Compound; Space group; Method; Reflectance (450 nm) [%]; Reflectance (550 nm) [%]; Reflectance (633 nm) [%]; Reflectance (650 nm) [%]
titanium niobium boride (Ti₃Nb₂B₆); Cmmm, No. 65; DFT-r2SCAN; 48; 48; 53; 54
calcium rhodium phosphide (Ca₅Rh₁₉P₁₂); P6̄2m, No. 189; DFT-r2SCAN; 48; 51; 53; 53
strontium zinc arsenide (SrZn₃As₃); P6₃/m, No. 176; r2SCAN+rVV10; 31; 21; 16; 15
Ti-Au-Al compound Ti₂AuAl₃; R3̄m, No. 166; DFT-r2SCAN; 43; 52; 55; 54
Sc7Au2Te2; Imm2; DFT-r2SCAN; 35; 42; 47; 48
copper silver sulfide (CuAg₄S₂); R3̄m, No. 166; DFT-r2SCAN; 28; 33; 31; 30
Pd-Tl compound Pd₂Tl; Pnma, No. 62; DFT-r2SCAN; 53; 57; 62; 63
Sr-Au-Sn compound Sr₂Au₅Sn₂; C2/m, No. 12; DFT-r2SCAN; 55; 56; 60; 60
Pd₆BP; P3̄1c, No. 163; DFT-r2SCAN; 46; 47; 54; 55
scandium niobium silicide (ScNbSi); I4/mmm, No. 139; DFT-r2SCAN; 53; 53; 52; 53
Sc-Co-Sn compound Sc₂CoSn₂; I4₁/amd, No. 141; DFT-r2SCAN; 50; 50; 50; 50
platinum gallium silicide (Pt₄GaSi₃); Pm, No. 6; DFT-r2SCAN; 48; 44; 44; 44
strontium gallium germanide (Sr₃Ga₄Ge₄); C2/m, No. 12; DFT-r2SCAN; 50; 48; 49; 49
Mg-Zr-Zn compound Mg₂ZrZn₃; P4/mmm, No. 123; DFT-r2SCAN; 61; 59; 62; 62
sodium copper sulfide (Na₂Cu₂S₃); C2/m, No. 12; DFT-r2SCAN; 13; 15; 17; 16
Zr-Rh-Pt compound ZrRhPt₆; P4/mmm, No. 123; DFT-r2SCAN; 63; 64; 62; 61
Ta₃BC₂; I4/mmm, No. 139; DFT-r2SCAN; 35; 38; 34; 34
hafnium zirconium gold nitride (HfZrAuN); Cmcm, No. 63; DFT-r2SCAN; 46; 54; 57; 57
Sr-In-Sn compound SrIn₃Sn; Cmcm, No. 63; DFT-r2SCAN; 65; 63; 59; 59
Ti-V-Ni compound TiVNi₆; P6̄m2, No. 187; DFT-r2SCAN; 68; 64; 65; 65
CaF2-type nickel disilicide; -; DFT-r2SCAN; 51; 45; 40; 38
HfNiIr; P63/mmc; DFT-r2SCAN; 45; 52; 51; 53
Y₄Sb₂AsTe; P2/m, No. 10; r2SCAN+rVV10; 35; 35; 34; 33
Co-Ga compound CoGa₂; Fddd, No. 70; DFT-r2SCAN; 43; 39; 40; 41
Y3ScRu4; P4/mmm; DFT-r2SCAN; 36; 43; 43; 43
Y-Pt-Ga compound YPt₂Ga₃; P6/mmm, No. 191; DFT-r2SCAN; 43; 46; 51; 51
Sr-Pd-Ga compound SrPd₃Ga₂; P6/mmm, No. 191; DFT-r2SCAN; 52; 66; 65; 65
Sc-Ni-Ru compound Sc₂Ni₃Ru; P6₃/mmc, No. 194; DFT-r2SCAN; 58; 60; 61; 60
CaPt6Ga12; R-3m; DFT-r2SCAN; 59; 58; 59; 59
Ca-Pt-In compound CaPtIn; Pnma, No. 62; DFT-r2SCAN; 49; 46; 53; 54
Sr-Rh-Bi compound SrRh₄Bi₁₂; Im3̄, No. 204; r2SCAN+rVV10; 59; 61; 62; 61
chromium zinc carbide (Cr₂ZnC); P6₃/mmc, No. 194; DFT-r2SCAN; 50; 53; 53; 53